DFT results

With r2SCAN, we obtain for the (01-12) surface of MgIrF6 (R-3) (ending in half a plane of F over 2 F and MgIr) a surface energy of 0.39 J m⁻².
Calculations on a Mg-on-Cu substitution (Mg(Cu)) in CuCaAs (P6₃/mmc, hexagonal) (under the most favorable growth conditions for the defect) with r2SCAN with HSE06 band edges yield an E_form at the VBM (q = +1) of 1.27 eV and an E_form at the VBM (q = 0) of 1.77 eV.